HSE06 ΔSCF on r²SCAN+rVV10 geometries run on a-SiO2 with OH coverage of 4.1 nm⁻², C atom (in C16H41HfN4; bonded to 2 H, N and C; C-N 1.45 Å, C-C 1.52 Å; one of 5 alike) of reacted Hf(NEt2)4 (turned into C16H41HfN4 (with H from the slab, on O)), adsorbate coverage of 0.34 per nm² (remark: not checked against measurements; one small patch, and a learned potential made the glass; the surface is metastable, as it has a lower form; other products may be lower) finished: core-level C 1s binding-energy shift (relative to C bonded to 2 H, N and C in gaseous Hf(NEt2)4) = 0.03 eV